compound  system  functional  remark  result
amorphous In-Ga-Zn-O (In:Ga:Zn = 5:1:3)  Zn atom (neighbours O at 1.99, 2.07, 2.21 and 2.22 Å; H at 1.67 Å; nearest metal Zn at 3.06 Å; 1.67 Å from the defect) at an O vacancy holding one H (charge -1; as H on metal; the missing O was bonded to 2 In, 1 Ga and 1 Zn; nearest metals Ga at 1.8 Å, In at 2.1 Å, In at 2.2 Å, Zn at 2.2 Å and In at 3.5 Å)  HSE06 ΔSCF on r²SCAN geometries  not checked against measurements; a learned potential made the glass; it may ionize in a larger cell; metals trap two of the electrons, and in HSE06 such forms are almost never as stable as charge +1; without the cell's charged background, about 0.2 eV higher per unit of positive charge  Zn 2p BE shift vs. mean Zn BE of the defect-free film -0.36 eV
amorphous SiO2 on amorphous InGaZnO4  Zn atom (bonded to 4 O at 1.88 to 2.05 Å; 2.5 Å from the defect's centre; 0.6 Å into the amorphous InGaZnO4 from the interface) at interstitial H (charge +1; 0.6 Å into the amorphous SiO2 from the interface) in a stack  HSE06 ΔSCF  atoms' shifts narrowly missed their lab check; one small model of the interface  Zn 2p chemical shift from the average binding energy in the bulk-like region of the amorphous InGaZnO4 in the absence of the defect 1.02 eV
all-amorphous Al2O3-on-InGaZn4O7 stack  Zn atom (bonded to 3 O at 1.91 to 1.97 Å and 1 F at 2.07 Å; bonded to the added F; 1.5 Å into the amorphous InGaZn4O7 from the interface) at an O vacancy with added F (charge +1; 0.3 Å into the amorphous Al2O3 from the interface) in a stack  PBEsol ΔSCF on HSE06 geometries  atoms' shifts narrowly missed their lab check; one small model of the interface  XPS binding-energy shift of Zn 2p from the same atom's defect-free value 0.45 eV; initial-state component of the Zn 2p CLS vs. the same atom in the defect-free cell 0.39 eV; final-state (screening) contribution to the Zn 2p binding energy shift relative to the same atom in the defect-free structure 0.06 eV
sphalerite zinc monoselenide  Zn-site In paired with the Se vacancy, charge +1, atom: Zn with 3 Se at 2.38 to 2.39 Å, 2.8 Å from the defect  PBEsol ΔSCF on r²SCAN geometries  such values missed their lab check, which had only other elements  change in zinc 2p binding energy from its perfect-crystal value 0.71 eV
amorphous InGaZnO4 (cooled at 3 K/ps)  Zn atom (with a share of the trapped electrons; neighbours O at 1.98, 2.01 and 2.08 Å; nearest metal Ga at 2.50 Å; 1.42 Å from the defect) at an O vacancy with one H 2.4 Å away (charge -1; as H on metal; the missing O was bonded to 2 Ga and 1 Zn; the metals nearest to the vacant site are Zn at 1.4 Å, Ga at 1.4 Å, Ga at 2.0 Å, Zn at 3.4 Å and Zn at 3.7 Å)  HSE06 ΔSCF on r²SCAN geometries  not checked against measurements; a learned potential made the glass; it may ionize in a larger cell; metals trap two of the electrons, and in HSE06 such forms are almost never as stable as charge +1; without the cell's charged background, about 0.2 eV higher per unit of positive charge  Zn 2p BE shift vs. mean Zn BE of the defect-free film -0.42 eV
amorphous In-Ga-Zn oxide (In:Ga:Zn = 2:1:3)  Zn atom (neighbours O at 1.93, 1.96, 2.05 and 2.08 Å; nearest metal Zn at 2.94 Å), defect-free, quenched sample 7  r²SCAN ΔSCF  not checked against measurements; a learned potential made the glass  Zn 2p BE shift vs. mean Zn BE of the defect-free film 0.03 eV
all-amorphous HfO2-on-InGaZn4O7 stack  Zn atom (bonded to 3 O at 1.99 to 2.06 Å and 1 N at 2.00 Å; bonded to the added N; 7.0 Å into the amorphous InGaZn4O7 from the interface) at N on O's site with added H (charge 0; 6.8 Å into the amorphous InGaZn4O7 from the interface) in a stack  HSE06 ΔSCF  atoms' shifts narrowly missed their lab check; one small model of the interface  XPS binding-energy shift of Zn 2p from the same atom's defect-free value -0.05 eV
amorphous In-Zn oxide (In:Zn = 1:3)  Zn atom (with a share of the trapped electrons; neighbours O at 1.91, 2.03 and 2.17 Å; nearest metal Zn at 2.55 Å; 1.9 Å from the defect) at an O vacancy holding one H (charge -1; as H on metal; the missing O was bonded to 1 In and 3 Zn; nearest metals Zn at 1.9 Å, Zn at 2.1 Å, Zn at 2.1 Å, In at 2.2 Å and Zn at 3.1 Å)  r²SCAN ΔSCF  not checked against measurements; a learned potential made the glass; it may ionize in a larger cell; metals trap two of the electrons, and in HSE06 such forms are almost never as stable as charge +1; without the cell's charged background, about 0.2 eV higher per unit of positive charge  Zn 2p BE shift vs. mean Zn BE of the defect-free film -0.03 eV